Calculated properties

| Formula | Space group | Case | Method | Remark | Result |
|---|---|---|---|---|---|
| SnPtS4 | P-3m1 | - | PET-OMAD-S+D3(BJ) (machine-learned potential) | doubtful: it relaxed to a cell whose proportions differ from the given one's by over 8% | shear modulus (Hill average) 32.36 GPa; Young's modulus (Hill average) 82.41 GPa; elastic constant C11 171.7 GPa; elastic constant C12 62.18 GPa; elastic constant C13 42.99 GPa; elastic constant C33 45.11 GPa |
| AlBP2 | C2/m | - | LAK | - | density of states within about 0.2 eV of the Fermi level 0.229 states/eV per atom |
| Ge3Si3N8 | P-6 | ε_biax = +2% in the (0001) plane, all other strains zero | DFT-PBEsol | - | mean distance to the nearest neighbour 1.787 Å; shortest distance from Ge to its first shell of neighbours 1.839 Å; longest distance from Ge to its first shell of neighbours 1.884 Å |
| Cu3TeS3Cl | R3m | applied [1-100]–[11-20] shear of +4.5% | DFT-PBEsol | - | mean electron effective mass 0.56 m_e |
| Ge3Si7 | R3m | under biaxial strain of +1.6% in the (010) plane | GFN1-xTB (tight binding) | - | hole mass (harmonic mean over directions) 0.216 m_e; energy relative to the unstrained cell 5.541 meV/atom; mean in-plane stress, positive in tension 2.426 GPa |
| WMoPtSi3 | Amm2 | in the unit cell of WMoGeSi3 | TPSS | - | calculated band gap 0.00 eV |
| Pb6Se5Te | P3m1 | - | DFT-HSE06 | - | calculated band gap 1.42 eV |
| Al4P2AsSb | Pmm2 | under biaxial strain of -3% in the (010) plane | GFN1-xTB (tight binding) | - | lowest optical phonon at the zone centre (negative if imaginary) -39.04 cm⁻¹ |